First-principles data

BiMg2O4 (P2221) (elements: metals) was studied in r2SCAN meta-GGA, where its energy of the cheapest swap of two unlike atoms equals -0.43 eV. ZnBeTe2 (P-4m2) was studied in r2SCAN meta-GGA, where its energy of the cheapest swap of two unlike atoms equals -0.07 eV. Within r2SCAN+rVV10, KTlS (P21/m) is found to have an energy of the cheapest swap of two unlike atoms of 0.47 eV. Ga2SiTe (I-42d) was studied in r2SCAN meta-GGA, where its energy of the cheapest swap of two unlike atoms equals 0.66 eV. stannite Cu2CdSiTe4 (I-42m) was studied in r2SCAN+rVV10, where its energy of the cheapest swap of two unlike atoms equals 0.32 eV. Within r2SCAN+rVV10, SnSb2Te4 (R-3m) is found to have an energy of the cheapest swap of two unlike atoms of 0.19 eV. Cu3As (Pm-3m) was studied in r2SCAN meta-GGA, where its energy of the cheapest swap of two unlike atoms equals 1.08 eV. Within r2SCAN meta-GGA, SrLaAgS3 (Pnma) (elements: metals) is found to have an energy of the cheapest swap of two unlike atoms of 0.21 eV. FePd8 (I4/mmm) was studied in r2SCAN meta-GGA, where its energy of the cheapest swap of two unlike atoms equals 0.35 eV. Within r2SCAN meta-GGA, fluorite-type CoSi2 (Fm-3m) is found to have an energy of the cheapest swap of two unlike atoms of 2.63 eV. Ni13Zn3 (I4/mmm) (elements: metals) was studied in r2SCAN meta-GGA, where its energy of the cheapest swap of two unlike atoms equals 0.12 eV. AgSbSe (Pnma) was studied in r2SCAN+rVV10, where its energy of the cheapest swap of two unlike atoms equals 1.18 eV.